At the r²SCAN+rVV10 level, TlPb2Cl2F5 [#12] shows a density of 6.41 g cm⁻³ and an energy of cohesion of 3.57 eV/atom.

According to DFT (PBE), CuHg4Te5 [#44] (spin-restricted) has a density of 7.34 g cm⁻³, an energy of cohesion of 1.76 eV/atom and an electronic density of states at the Fermi level N(E_F) of 0.37 per eV per atom.

According to r²SCAN+rVV10, Th2PtSnGe2 [#44] has a density of 10.86 g cm⁻³, an energy of cohesion of 5.91 eV/atom and an electronic density of states at the Fermi level N(E_F) of 0.25 per eV per atom.

At the r2SCAN meta-GGA level, DyPtP [#187] shows a density of 11.39 g cm⁻³, a formation energy with respect to competing phases of -72 meV per atom and an electronic density of states at the Fermi level N(E_F) of 0.36 per eV per atom.

At the r2SCAN meta-GGA level, YAcSe2 [R-3m] shows a density of 7.14 g cm⁻³, a formation energy with respect to competing phases of 10 meV per atom, an energy of cohesion of 5.24 eV/atom and an electronic density of states at the Fermi level N(E_F) of 0.42 per eV per atom.

According to r²SCAN+rVV10, TlHf2Te4 [#164] has a density of 8.36 g cm⁻³, a formation energy with respect to competing phases of 7 meV per atom, an energy of cohesion of 4.51 eV/atom and an electronic density of states at the Fermi level N(E_F) of 0.42 per eV per atom.

As measured, SrHI (P4/nmm) has a density of 4.43 g/cm³ (PbClF type, 298 K). According to r2SCAN meta-GGA, strontium hydride iodide [#129] has a density of 4.36 g cm⁻³, a formation energy with respect to competing phases of -41 meV per atom and an energy of cohesion of 3.16 eV/atom.

At the DFT (PBEsol) level, La2Pt2InGe3 [#71] shows a density of 9.83 g cm⁻³ and an electronic density of states at the Fermi level N(E_F) of 0.39 per eV per atom.

At the DFT-LDA level, WIr2 [#11] shows a density of 22.14 g cm⁻³ and an electronic density of states at the Fermi level N(E_F) of 0.42 per eV per atom.

At the rev-vdW-DF2 level, stibioclaudetite (SbAsO3) shows a density of 5.02 g cm⁻³ and a formation energy with respect to competing phases of -17 meV per atom.

At the r²SCAN+rVV10 level, YAu2 [I4/mmm] shows a density of 13.02 g cm⁻³, a formation energy with respect to competing phases of -78 meV per atom, an energy of cohesion of 4.90 eV/atom and an electronic density of states at the Fermi level N(E_F) of 0.34 per eV per atom.

According to r²SCAN+rVV10, Y2O2BrCl [#99] has a density of 4.89 g cm⁻³, a formation energy with respect to competing phases of 11 meV per atom and an energy of cohesion of 6.24 eV/atom.

According to r2SCAN meta-GGA, Y2ThGe2 [#127] has a density of 7.22 g cm⁻³, an energy of cohesion of 5.16 eV/atom and an electronic density of states at the Fermi level N(E_F) of 0.445 per eV per atom.

Experimentally, KCuO (KAgO type, I-4m2) has a density of 3.32 g/cm³ (X-ray density). At the r²SCAN+rVV10 level, KCuO [#139] shows a density of 3.43 g cm⁻³, a formation energy with respect to competing phases of -59 meV per atom and an energy of cohesion of 3.73 eV/atom.

At the r²SCAN+rVV10 level, aluminum vanadate [#155] shows a density of 2.07 g cm⁻³, a formation energy with respect to competing phases of 114 meV per atom and an energy of cohesion of 6.12 eV/atom.

In the lab, AgTaS3 (phase not stated) shows a density of 6.82 g/cm³ (orthorhombic, layered). According to r2SCAN meta-GGA, AgTaS3 [#63] has a density of 6.86 g cm⁻³, a formation energy with respect to competing phases of 0 meV per atom and an energy of cohesion of 4.74 eV/atom.

At the DFT (PBE) level, KPa4Sb5 [R-3m] shows a density of 8.18 g cm⁻³, a formation energy with respect to competing phases of 71 meV per atom, an energy of cohesion of 4.66 eV/atom and an electronic density of states at the Fermi level N(E_F) of 1.45 per eV per atom.

According to r2SCAN meta-GGA, Ni6Sn2GeSi [#187] has a density of 8.44 g cm⁻³, an energy of cohesion of 4.60 eV/atom and an electronic density of states at the Fermi level N(E_F) of 0.467 per eV per atom.

According to r2SCAN meta-GGA, CaRhGe [P4/nmm] has a density of 5.91 g cm⁻³, an energy of cohesion of 4.62 eV/atom and an electronic density of states at the Fermi level N(E_F) of 0.466 per eV per atom.

According to r2SCAN meta-GGA, Na3NO4 [R3c] has a density of 2.71 g cm⁻³ and an energy of cohesion of 3.53 eV/atom.

According to r2SCAN meta-GGA, Na16WMo7O32 [P-43m] has a density of 3.86 g cm⁻³, a formation energy with respect to competing phases of 0 meV per atom and an energy of cohesion of 5.03 eV/atom.

At the r2SCAN meta-GGA level, BeZnAl6As8 [#156] shows a density of 3.93 g cm⁻³, a formation energy with respect to competing phases of 90 meV per atom, an energy of cohesion of 3.55 eV/atom and an electronic density of states at the Fermi level N(E_F) of 0.32 per eV per atom.

According to r²SCAN+rVV10, cubic antiperovskite Ba3BiN has a density of 6.30 g cm⁻³, a formation energy with respect to competing phases of 62 meV per atom and an energy of cohesion of 3.83 eV/atom.

When LiInTe2 (I-42d) is measured, the density is 4.87 g/cm³ (tetragonal). At the r²SCAN+rVV10 level, chalcopyrite LiInTe2 [I-42d] shows a density of 4.79 g cm⁻³, a formation energy with respect to competing phases of -31 meV per atom and an energy of cohesion of 3.07 eV/atom.